DFT results

HSE06-D3(BJ)//r2SCAN+rVV10 run on amorphous SiO2 with 4.1 OH per nm², reaction O-H* + Hf(OtBu)4 → O-Hf(OtBu)3* + tBuOH (Hf(OtBu)4 = tetrakis(tert-butoxo)hafnium) at a full inhibitor layer of trimethoxy(propyl)silane (bound by Si(nPr)(OMe)3 + H* → SiC5H13O2* + CH4O; 2.8 per nm²), 1.45 nm² cell (remark: not checked against measurements; from a constrained structure, not a true saddle; one patch of a glass that a learned potential made; the slab has a lower form) finished: energy of the transition state with respect to the separated reactants = 4.18 eV, activation barrier from the adsorbed state = 5.06 eV
rev-vdW-DF2//r2SCAN+rVV10 run on bare W(110) surface, reaction SiH2(NEt2)2 → SiH(NEt2)2* + H* (SiH2(NEt2)2 = bis(diethylamino)silane) at a full inhibitor layer of aniline (bound by aniline → C6H6N* + ½ H2; 2.0 per nm²), supercell area of 1.48 nm² (remark: not checked against measurements; from a constrained structure, not a true saddle) finished: energy of the transition state with respect to the separated reactants = -1.83 eV, TS energy on the inhibited surface relative to that on the uninhibited surface, each at its best site = 1.57 eV
optB88-vdW//r2SCAN+rVV10 run on bare Ru(0001) surface, reaction HfCp(NMe2)3 → Hf(C5H5)(NMe2)2* + NMe2* (HfCp(NMe2)3 = (cyclopentadienyl)tris(dimethylamido)hafnium) at a full inhibitor layer of 3-hexyne (bound by hexyne → C6H9* + ½ H2; 3.2 per nm²), supercell area of 1.57 nm² (remark: not checked against measurements; from a constrained structure, not a true saddle; the inhibitors move aside, over an unknown barrier) finished: energy of the transition state with respect to the separated reactants = 2.78 eV, activation barrier from the adsorbed state = 3.82 eV, TS energy on the inhibited surface relative to that on the uninhibited surface, each at its best site = 4.49 eV
optB88-vdW//r2SCAN+rVV10 run on amorphous Al2O3 surface with an OH density of 7.2 nm⁻², reaction MoCl5 → MoCl4* + Cl* at a full inhibitor layer of hexanethiol (bound by HexSH + OH* → C6H13S* + H2O; 4.5 per nm²), supercell area of 1.11 nm² (remark: not checked against measurements; a higher saddle may lie on the way; a surface atom is drawn up, over an unknown barrier; an unconfirmed saddle; one patch of a glass that a learned potential made; the slab has a lower form) finished: energy of the transition state with respect to the separated reactants = 1.08 eV, activation barrier from the adsorbed state = 1.80 eV, TS energy on the inhibited surface relative to that on the uninhibited surface, each at its best site = 2.66 eV
HSE06-D3(BJ)//r2SCAN+rVV10 run on amorphous Si3N4 with 4.3 NH2 and 4.3 NH per nm², reaction N-H* + MoCl5 → N-MoCl4* + HCl at a full inhibitor layer of 2,2,6,6-tetramethyl-3,5-heptanedione (enol) (bound by Hthd + NH2* → C11H19O2* + NH3; 1.7 per nm²), less one molecule per cell,, 1.16 nm² cell (remark: not checked against measurements; an unconfirmed saddle; its edge-sharing tetrahedra may be unusually reactive; one patch of a glass that a learned potential made; the reference layer relaxed to a lower form; the slab has a lower form) finished: energy of the transition state with respect to the separated reactants = -1.38 eV, TS energy on the inhibited surface relative to that on the uninhibited surface, each at its best site = -0.11 eV